Relaxed structures from a DFT study of interstitial C at the Si core of the 90° Shockley partial in SiC (F-43m)

They can include metastable forms and reference structures, such as a clean host or a free molecule. Learned potentials proposed many of the starting structures, and made any amorphous part.

The defect in the dipole's cell (C289Si288), relaxed in r2SCAN:
577
Lattice="15.0888 -15.1411 0.0158 16.9147 15.1411 -0.0209 0 0 12.3218" pbc="T T T"
C 15.702 -12.927 0.013
Si 17.449 -12.28 0.019
C 12.054 -10.42 0.012
C 17.39 -10.394 0.014
Si 13.835 -9.781 0.013
Si 19.141 -9.735 0.011
C 8.445 -7.885 0.015
C 13.824 -7.886 0.007
C 19.135 -7.864 0.008
Si 15.607 -7.255 0.008
Si 20.905 -7.25 0.007
C 15.646 -5.365 0.003
C 20.928 -5.378 0.008
Si 22.701 -4.786 0.024
Si 17.432 -4.733 0.003
C 22.755 -2.9 0.023
C 27.847 -2.921 0.008
Si 2.882 -2.195 0.012
C 2.595 -0.307 0.026
Si 0.799 0.32 0
C 16.264 2.207 -0.005
C 27.266 2.154 0.006
C 5.834 2.293 0.017
Si 29.042 2.826 -0.004
Si 12.763 2.852 -0.004
C 12.838 4.73 0.003
C 18.148 4.732 -0.001
C 23.548 4.681 0.028
C 7.576 4.773 -0.007
Si 25.351 5.33 0.004
Si 9.34 5.375 -0.004
Si 14.61 5.358 0.001
Si 19.948 5.356 0.003
C 9.338 7.233 0.003
C 14.628 7.241 0.005
C 19.97 7.256 0.001
Si 11.103 7.845 0.021
Si 16.396 7.88 -0.001
Si 21.763 7.896 0.005
C 11.082 9.709 0.048
C 16.364 9.769 -0.004
C 21.748 9.801 -0.006
Si 12.829 10.35 0.006
Si 18.131 10.406 -0.007
C 18.035 12.296 -0.014
Si 14.473 12.904 -0.017
Si 6.003 0.414 0.079
Si 23.542 2.756 0.064
Si 24.525 -2.325 0.17
C 7.674 -0.254 0.47
C 25.057 -0.502 0.606
C 26.592 -0.496 1.317
C 13.05 -12.939 1.549
C 20.019 -10.345 1.549
C 11.133 -7.892 1.547
C 16.491 -7.884 1.548
C 21.774 -7.875 1.546
Si 12.931 -7.257 1.547
Si 18.26 -7.246 1.549
C 12.97 -5.357 1.543
C 18.293 -5.366 1.544
C 7.557 -5.293 1.541
Si 9.375 -4.664 1.516
Si 14.773 -4.732 1.542
Si 20.067 -4.75 1.546
C 20.151 -2.867 1.538
C 14.881 -2.841 1.538
C 9.442 -2.747 1.493
Si 11.315 -2.166 1.516
Si 16.695 -2.206 1.533
Si 5.641 -2.116 1.536
C 22.172 -0.381 1.487
C 11.601 -0.286 1.504
C 16.93 -0.32 1.517
Si 13.42 0.327 1.516
Si 18.756 0.311 1.494
Si 30.173 0.309 1.514
C 3.238 2.239 1.547
C 13.614 2.211 1.533
C 18.954 2.199 1.524
Si 15.403 2.843 1.532
Si 20.791 2.805 1.531
Si 4.952 2.935 1.537
Si 10.179 2.903 1.55
C 15.483 4.73 1.54
C 20.844 4.71 1.541
C 26.244 4.663 1.539
C 10.21 4.766 1.545
Si 6.689 5.412 1.523
Si 11.977 5.365 1.545
Si 17.267 5.365 1.538
C 17.289 7.256 1.54
C 22.67 7.254 1.548
Si 13.745 7.865 1.547
Si 19.072 7.891 1.538
C 13.715 9.743 1.549
C 19.047 9.787 1.534
Si 15.465 10.391 1.536
Si 20.831 10.436 1.53
C 15.374 12.277 1.525
Si 17.114 12.928 1.524
C 16.887 14.82 1.523
Si 14.81 -12.297 1.555
C 14.737 -10.408 1.553
Si 11.131 -9.808 1.553
Si 16.503 -9.769 1.554
Si 23.546 -7.293 1.553
Si 7.547 -7.227 1.555
C 23.544 -5.445 1.56
Si 25.294 -4.84 1.626
C 3.842 -2.81 1.55
Si 21.926 -2.271 1.552
Si 26.968 -2.332 1.555
C 5.201 -0.242 1.613
Si 3.417 0.349 1.569
C 8.412 2.362 1.589
Si 26.268 2.725 1.553
Si 22.653 5.33 1.566
C 11.985 7.231 1.557
C 25.266 -2.997 1.715
C 24.382 2.106 1.656
Si 23.92 0.232 1.868
Si 8.131 0.585 1.945
C 29.28 -0.339 3.015
Si 21.339 0.269 3.015
Si 27.403 0.262 2.965
C 15.707 -12.926 3.098
Si 17.451 -12.278 3.104
C 12.051 -10.427 3.09
C 17.39 -10.396 3.098
Si 13.833 -9.785 3.091
Si 19.141 -9.746 3.098
C 8.444 -7.885 3.094
C 13.825 -7.891 3.086
C 19.129 -7.878 3.092
Si 15.608 -7.257 3.087
Si 20.892 -7.265 3.088
Si 10.241 -7.237 3.085
C 15.649 -5.368 3.081
C 20.904 -5.41 3.087
C 10.265 -5.314 3.074
Si 22.671 -4.843 3.093
Si 12.085 -4.708 3.08
Si 17.433 -4.734 3.082
Si 6.66 -4.635 3.084
C 22.678 -3.018 3.088
C 27.852 -2.906 3.103
C 12.171 -2.806 3.081
C 17.537 -2.847 3.075
C 6.659 -2.656 3.084
Si 2.878 -2.194 3.084
Si 14.021 -2.197 3.077
Si 19.326 -2.222 3.074
Si 8.611 -2.127 3.054
C 2.605 -0.303 3.107
C 9.165 -0.295 3.148
C 14.254 -0.31 3.07
C 19.545 -0.334 3.05
Si 0.812 0.322 3.084
Si 16.082 0.322 3.062
Si 10.888 0.356 3.092
Si 5.962 0.548 3.13
C 11.012 2.236 3.083
C 16.271 2.21 3.068
C 21.655 2.157 3.094
C 27.243 2.16 3.066
C 5.798 2.394 3.098
Si 18.078 2.84 3.067
Si 29.032 2.815 3.063
Si 12.786 2.853 3.08
Si 7.542 3.028 3.092
C 12.842 4.732 3.086
C 18.154 4.734 3.075
C 23.545 4.681 3.127
C 7.564 4.851 3.084
Si 25.352 5.327 3.085
Si 9.341 5.405 3.079
Si 14.615 5.361 3.081
Si 19.954 5.359 3.08
C 14.629 7.242 3.085
C 9.34 7.255 3.085
C 19.978 7.265 3.078
Si 11.109 7.846 3.103
Si 16.397 7.881 3.08
Si 21.774 7.908 3.083
C 11.094 9.698 3.13
C 16.364 9.769 3.076
C 21.769 9.833 3.073
Si 12.83 10.356 3.094
Si 18.13 10.407 3.071
C 18.034 12.296 3.064
Si 14.469 12.914 3.057
Si 23.531 2.757 3.184
Si 24.359 -2.348 3.267
C 23.846 -0.514 3.73
C 22.305 -0.501 4.402
C 26.735 -0.383 4.549
Si 8.236 0.53 4.462
C 13.037 -12.942 4.627
Si 14.805 -12.302 4.635
C 14.733 -10.412 4.634
Si 11.151 -9.787 4.63
Si 16.5 -9.772 4.637
C 11.144 -7.882 4.622
C 16.489 -7.887 4.63
C 21.772 -7.858 4.637
Si 12.938 -7.253 4.623
Si 23.547 -7.277 4.642
Si 7.546 -7.234 4.634
Si 18.257 -7.249 4.631
C 12.977 -5.357 4.615
C 18.289 -5.372 4.625
C 23.546 -5.425 4.646
C 7.554 -5.302 4.628
Si 20.061 -4.762 4.625
Si 9.375 -4.679 4.628
Si 14.779 -4.731 4.618
C 20.138 -2.889 4.619
C 3.825 -2.818 4.622
C 9.416 -2.754 4.64
C 14.89 -2.841 4.611
Si 21.909 -2.327 4.61
Si 26.963 -2.274 4.633
Si 11.317 -2.159 4.644
Si 16.699 -2.204 4.612
Si 5.6 -2.143 4.617
C 16.928 -0.317 4.601
Si 3.437 0.348 4.641
Si 13.455 0.334 4.636
Si 18.736 0.316 4.592
Si 30.152 0.306 4.577
C 3.247 2.237 4.635
C 13.64 2.219 4.618
C 18.943 2.206 4.611
C 8.42 2.347 4.608
Si 15.423 2.847 4.613
Si 20.771 2.82 4.618
Si 26.338 2.804 4.638
Si 10.201 2.918 4.615
C 15.493 4.735 4.619
C 20.837 4.72 4.625
C 26.279 4.708 4.621
C 10.21 4.776 4.617
Si 22.646 5.341 4.647
Si 6.683 5.433 4.626
Si 11.985 5.373 4.629
Si 17.275 5.366 4.617
C 11.987 7.237 4.64
C 17.292 7.257 4.619
C 22.665 7.259 4.628
Si 13.75 7.867 4.627
Si 19.074 7.889 4.619
C 13.72 9.741 4.628
C 19.045 9.785 4.612
Si 15.467 10.395 4.615
Si 20.825 10.428 4.611
C 15.375 12.285 4.603
Si 17.117 12.931 4.603
C 16.887 14.823 4.595
C 20.021 -10.346 4.653
Si 25.304 -4.826 4.684
C 25.281 -2.975 4.74
C 5.234 -0.256 4.662
C 11.631 -0.274 4.673
C 24.556 2.14 4.741
Si 4.96 2.931 4.652
Si 24.989 0.257 4.954
C 7.79 -0.299 6.031
Si 21.511 0.261 6.045
C 10.283 -5.344 6.15
C 12.21 -2.834 6.149
Si 8.333 -2.167 6.113
Si 19.338 -2.218 6.15
C 14.317 -0.317 6.148
C 19.631 -0.335 6.095
C 29.362 -0.342 6.131
Si 16.103 0.322 6.143
Si 27.568 0.261 6.084
C 21.686 2.158 6.135
C 18.042 12.302 6.146
Si 14.475 12.906 6.145
C 15.709 -12.928 6.178
Si 17.455 -12.283 6.188
C 12.055 -10.422 6.172
C 17.391 -10.396 6.18
Si 13.835 -9.782 6.173
Si 19.141 -9.736 6.184
C 8.445 -7.885 6.175
C 13.826 -7.889 6.166
C 19.134 -7.863 6.175
Si 10.247 -7.252 6.164
Si 15.608 -7.255 6.168
Si 20.901 -7.241 6.175
C 15.649 -5.364 6.162
C 20.926 -5.371 6.172
Si 22.701 -4.783 6.185
Si 6.607 -4.699 6.169
Si 12.099 -4.726 6.156
Si 17.434 -4.731 6.163
C 22.755 -2.898 6.184
C 27.849 -2.918 6.169
C 6.532 -2.805 6.164
C 17.541 -2.842 6.155
Si 2.889 -2.194 6.174
Si 14.046 -2.201 6.153
C 2.65 -0.304 6.195
Si 0.824 0.322 6.167
Si 6.039 0.376 6.215
C 16.28 2.212 6.154
C 27.267 2.154 6.167
C 5.866 2.268 6.172
C 11.078 2.354 6.156
Si 18.079 2.844 6.152
Si 23.542 2.756 6.225
Si 29.043 2.825 6.157
Si 12.832 2.901 6.158
Si 7.573 2.961 6.155
C 18.153 4.735 6.16
C 23.547 4.681 6.188
C 7.57 4.809 6.151
C 12.869 4.767 6.166
Si 25.351 5.328 6.165
Si 9.341 5.396 6.159
Si 14.632 5.379 6.162
Si 19.95 5.356 6.164
C 9.339 7.247 6.163
C 14.639 7.256 6.166
C 19.968 7.255 6.162
Si 11.106 7.854 6.183
Si 16.404 7.889 6.16
Si 21.758 7.888 6.166
C 11.084 9.716 6.209
C 16.369 9.777 6.156
C 21.736 9.791 6.156
Si 12.831 10.354 6.167
Si 18.135 10.411 6.153
Si 24.525 -2.324 6.332
Si 10.942 0.503 6.258
C 25.057 -0.501 6.767
Si 8.836 0.516 7.317
C 26.591 -0.496 7.478
C 9.426 -2.751 7.606
C 22.17 -0.38 7.648
C 8.453 2.323 7.649
C 13.053 -12.939 7.711
Si 14.813 -12.298 7.718
C 14.737 -10.409 7.714
C 20.028 -10.367 7.713
Si 11.132 -9.813 7.712
Si 16.502 -9.77 7.717
C 11.136 -7.902 7.704
C 16.49 -7.883 7.71
C 21.772 -7.873 7.71
Si 12.933 -7.263 7.706
Si 23.545 -7.289 7.717
Si 7.548 -7.235 7.718
Si 18.258 -7.245 7.713
C 12.976 -5.365 7.699
C 18.292 -5.364 7.706
C 23.543 -5.443 7.722
C 7.557 -5.302 7.704
Si 9.38 -4.68 7.668
Si 14.777 -4.733 7.701
Si 20.066 -4.747 7.711
C 20.15 -2.864 7.7
C 3.833 -2.813 7.718
C 14.891 -2.842 7.697
Si 21.925 -2.27 7.714
Si 26.968 -2.331 7.716
Si 11.352 -2.163 7.669
Si 16.703 -2.203 7.694
Si 5.62 -2.148 7.734
C 11.779 -0.303 7.702
C 16.947 -0.317 7.679
Si 3.493 0.345 7.747
Si 13.52 0.325 7.697
Si 18.764 0.313 7.655
Si 30.179 0.309 7.674
C 3.26 2.229 7.71
C 13.65 2.218 7.697
C 18.958 2.201 7.687
Si 26.267 2.724 7.713
Si 15.426 2.85 7.698
Si 20.793 2.806 7.693
Si 4.981 2.901 7.71
Si 10.205 2.952 7.692
C 15.495 4.737 7.702
C 20.845 4.71 7.703
C 26.243 4.661 7.699
C 10.219 4.799 7.703
Si 22.653 5.328 7.728
Si 6.689 5.415 7.691
Si 11.99 5.382 7.707
Si 17.275 5.369 7.7
C 11.99 7.244 7.718
C 17.292 7.26 7.701
C 22.669 7.252 7.709
Si 13.75 7.873 7.708
Si 19.074 7.892 7.701
C 13.718 9.749 7.71
C 19.046 9.788 7.697
Si 15.468 10.395 7.698
Si 20.828 10.431 7.697
C 15.378 12.281 7.686
Si 17.119 12.929 7.686
C 16.901 14.821 7.682
Si 25.294 -4.838 7.788
C 5.348 -0.257 7.807
C 24.381 2.106 7.817
C 25.265 -2.996 7.876
Si 23.919 0.231 8.029
C 9.147 -0.285 8.967
Si 27.403 0.261 9.124
C 13.824 -7.891 9.248
Si 15.606 -7.256 9.248
Si 10.244 -7.247 9.239
C 15.647 -5.367 9.243
C 10.273 -5.335 9.218
Si 12.089 -4.721 9.234
Si 17.431 -4.732 9.245
C 12.187 -2.825 9.228
C 17.537 -2.845 9.239
C 6.661 -2.67 9.244
Si 14.034 -2.199 9.236
Si 19.326 -2.22 9.238
Si 8.628 -2.123 9.184
C 14.313 -0.315 9.249
C 19.545 -0.333 9.216
C 29.281 -0.34 9.172
Si 0.828 0.322 9.239
Si 10.907 0.334 9.202
Si 16.11 0.321 9.235
Si 21.339 0.27 9.179
C 11.013 2.234 9.22
C 16.279 2.21 9.238
C 27.242 2.16 9.226
Si 18.082 2.841 9.233
Si 29.031 2.815 9.224
Si 12.786 2.851 9.234
Si 7.573 2.958 9.201
C 12.844 4.733 9.243
C 18.156 4.735 9.239
C 7.575 4.809 9.216
Si 25.352 5.323 9.247
Si 9.34 5.401 9.241
Si 14.616 5.361 9.242
Si 19.955 5.359 9.243
C 14.63 7.243 9.246
C 9.338 7.253 9.247
C 19.978 7.265 9.24
Si 16.398 7.882 9.241
Si 21.775 7.906 9.246
C 16.364 9.77 9.238
C 21.769 9.83 9.235
Si 18.131 10.407 9.236
C 18.034 12.296 9.228
Si 14.469 12.914 9.218
C 15.714 -12.928 9.257
Si 17.461 -12.285 9.266
C 12.05 -10.428 9.252
C 17.392 -10.401 9.257
Si 13.832 -9.786 9.252
Si 19.144 -9.754 9.256
C 8.445 -7.893 9.254
C 19.129 -7.883 9.251
Si 20.893 -7.27 9.252
C 20.904 -5.414 9.251
Si 22.67 -4.845 9.256
Si 6.664 -4.639 9.253
C 22.677 -3.019 9.25
C 27.852 -2.906 9.263
Si 2.879 -2.199 9.256
C 2.633 -0.307 9.262
C 21.655 2.157 9.257
C 5.835 2.331 9.259
Si 23.531 2.756 9.346
C 23.544 4.679 9.289
Si 11.108 7.845 9.265
C 11.093 9.697 9.291
Si 12.83 10.356 9.256
Si 24.359 -2.349 9.429
Si 6.074 0.479 9.429
C 23.845 -0.515 9.892
Si 8.287 0.509 10.376
C 22.305 -0.502 10.564
C 9.438 -2.803 10.747
C 26.735 -0.384 10.709
Si 30.151 0.306 10.732
C 8.415 2.337 10.727
C 16.882 14.821 10.744
C 13.036 -12.942 10.786
Si 14.804 -12.302 10.793
C 14.732 -10.412 10.793
C 20.025 -10.357 10.801
Si 11.149 -9.786 10.792
Si 16.499 -9.772 10.794
C 11.142 -7.881 10.785
C 16.487 -7.887 10.79
C 21.778 -7.883 10.793
Si 12.935 -7.253 10.786
Si 18.256 -7.25 10.789
Si 23.547 -7.286 10.805
Si 7.547 -7.236 10.795
C 12.974 -5.358 10.778
C 18.287 -5.373 10.786
C 23.545 -5.431 10.808
C 7.561 -5.315 10.783
Si 20.06 -4.763 10.787
Si 25.303 -4.829 10.846
Si 9.378 -4.689 10.764
Si 14.775 -4.732 10.782
C 20.137 -2.89 10.781
C 3.826 -2.823 10.787
C 14.886 -2.843 10.778
Si 21.908 -2.328 10.772
Si 26.962 -2.276 10.793
Si 11.31 -2.184 10.774
Si 16.697 -2.204 10.779
Si 5.612 -2.146 10.797
C 11.632 -0.301 10.779
C 16.933 -0.319 10.779
Si 3.432 0.336 10.82
Si 13.441 0.321 10.778
Si 18.737 0.316 10.763
C 3.252 2.231 10.794
C 13.617 2.209 10.779
C 18.943 2.205 10.777
Si 15.407 2.841 10.777
Si 20.771 2.82 10.781
Si 26.338 2.804 10.799
Si 4.972 2.918 10.799
Si 10.172 2.898 10.761
C 15.485 4.729 10.781
C 20.837 4.72 10.787
C 26.279 4.707 10.783
C 10.21 4.763 10.773
Si 22.646 5.341 10.809
Si 6.698 5.396 10.775
Si 11.976 5.363 10.786
Si 17.269 5.363 10.78
C 11.985 7.229 10.8
C 17.289 7.254 10.78
C 22.666 7.257 10.79
Si 13.746 7.862 10.788
Si 19.072 7.888 10.781
C 13.718 9.737 10.789
C 19.044 9.782 10.775
Si 15.464 10.392 10.777
Si 20.827 10.428 10.776
C 15.372 12.282 10.764
Si 17.113 12.929 10.764
C 25.28 -2.977 10.901
C 5.198 -0.276 10.874
C 24.556 2.139 10.902
Si 24.989 0.257 11.114
C 8.978 -0.241 11.946
Si 21.512 0.26 12.208
Si 27.567 0.26 12.244
Si 10.243 -7.244 12.326
C 10.275 -5.335 12.312
Si 6.629 -4.671 12.314
Si 12.09 -4.72 12.318
C 6.593 -2.771 12.297
C 12.193 -2.829 12.313
C 17.54 -2.845 12.319
Si 14.027 -2.204 12.316
Si 19.337 -2.219 12.312
Si 8.476 -2.055 12.292
C 14.272 -0.319 12.315
C 19.632 -0.337 12.261
C 29.361 -0.343 12.289
Si 16.077 0.319 12.31
Si 10.74 0.379 12.275
C 21.687 2.158 12.297
C 10.981 2.255 12.315
Si 18.07 2.841 12.314
Si 7.571 2.904 12.308
